According to HSE06, the Cd$_{2}$Si$_{2}$AsP$_{3}$ (1 0 0) surface in C2 (top layer half a plane of P, then CdSi, from the bulk band edges) has a CBM depth below vacuum of 4.08 eV. At the r²SCAN level, the scandium aluminate perovskite (1 2 1) surface in Pnma (top layer O, then 2 O, O and O, from the bulk band edges) shows a CBM depth below vacuum of 2.43 eV. At the HSE06 level, the (010) surface of ZrTi2O6 in Cm (ending in ZrTi2O6 over ZrTi2O6, from the bulk band edges) shows a CBM depth below vacuum of 3.09 eV. At the HSE06 level, the (11-20) surface of Ge4TeSe3 in R3m (ending in half a plane of Ge2Se2 over Ge2TeSe, from the bulk band edges) shows a CBM depth below vacuum of 4.13 eV. According to r²SCAN, the magnetoplumbite-type strontium hexagallate (10$\bar{1}$0) surface (top layer Sr (out of SrGa$_{6}$O$_{2}$), then O, half a plane of O, Ga$_{6}$O$_{2}$ (out of SrGa$_{6}$O$_{2}$) and 2 O, from the bulk band edges) has a CBM depth below vacuum of 3.94 eV. According to HSE06, the LaAg$_{2}$InF$_{8}$ (1 0 1) surface in P2/m (top layer F, then F and 2 F, from the bulk band edges) has a CBM depth below vacuum of 4.52 eV. According to r²SCAN, the Ba$_{4}$YSbO$_{8}$ (1 1 1) surface in Cmmm (top layer O, then 2 Ba, from the bulk band edges) has a CBM depth below vacuum of 0.19 eV. At the r²SCAN+U+rVV10 level, the (010) surface of Bi2CoO3(SO4) in Pbcm (ending in half a plane of O over Co, from the bulk band edges) shows a CBM depth below vacuum of 3.75 eV. At the HSE06 level, the PZT 20/80 (1 3 0) surface in Cmm2 (top layer O, then TiO, from the bulk band edges) shows a CBM depth below vacuum of 2.70 eV. At the HSE06 level, the Y$_{2}$CS (10$\bar{1}$4) surface in R$\bar{3}$m (top layer Y, then CS, from the bulk band edges) shows a CBM depth below vacuum of 3.43 eV. According to HSE06, the double perovskite Sr$_{2}$NiUO$_{6}$ (0 0 1) surface (top layer Sr$_{2}$O$_{2}$, then 2 O, from the bulk band edges) has a CBM depth below vacuum of 1.27 eV. According to HSE06, the low-temperature monoclinic barium bismuthate (0 0 1) surface in P2$_{1}$/c (top layer O, then 2 Ba, from the bulk band edges) has a CBM depth below vacuum of 2.26 eV. According to r²SCAN, the barium cuprate (0 0 1) surface in Cmcm (top layer BaCuO$_{2}$, then BaCuO$_{2}$, pattern: 2 of 2 that end so, from the bulk band edges) has a CBM depth below vacuum of 2.60 eV. At the r²SCAN level, the alpha-zinc orthovanadate (1 1 0) surface (top layer O, then half a plane of O and ZnVO, from the bulk band edges) shows a CBM depth below vacuum of 4.95 eV. At the HSE06 level, the (100) surface of Al4SnO7 in Pmn21 (ending in half a plane of SnO over AlO, from the bulk band edges) shows a CBM depth below vacuum of 2.08 eV. According to r²SCAN, the (0001) surface of Sr3Mg2Cu2P4 in P-3m1 (ending in Mg over P, from the bulk band edges) has a CBM depth below vacuum of 2.11 eV.